DFT results

Crystal & Symmetry & System & Method & Workfunction [eV] \\
\hline
(100)-oriented Ir$_{2}$Hf$_{2}$Ca surface & I4/mmm & 6.6 Å thick film & EV93 & 3.29 \\